Simulation summary

When LaTiSc$_2$O$_6$ (R3, No. 146) is calculated with r²SCAN, the total magnetic moment per atom is 0.10 μ_B/atom.
When RuBaO$_4$ (I4$_1$/amd, No. 141) (using the CaRuO$_4$ cell parameters) is calculated with GGA-PBEsol, the total magnetic moment per atom is 0.00 μ_B/atom.
When KNaMnH6 (F-43m) is calculated with GGA-PBEsol, the total magnetic moment per atom is 0.33 μ_B/atom.
When Pt$_2$VSe$_3$Te$_3$ (P3m1, No. 156) is calculated with HSE06+D3(BJ), the total magnetic moment per atom is 0.19 μ_B/atom.
We ran DFT-LDA on C14 Mn$_2$Zr (magnetic ordering: ferromagnetic) and found that its total magnetic moment per atom is 0.34 μ_B/atom.
When Ba3HfMn2O9 (P-3m1) (+1.5% shear strain between [0001] and [11-20]) is calculated with PBEsol+U, the total magnetic moment per atom is 0.00 μ_B/atom.
We ran SCAN on LiGaMn2O6 (R3) (spins alternating (0001) planes) and found that its total magnetic moment per atom is 0.00 μ_B/atom.
We ran HSE on W$_3$VO$_8$ (Immm, No. 71) (uniaxial strain ∥ [001]: -3.6%) and found that its total magnetic moment per atom is 0.08 μ_B/atom.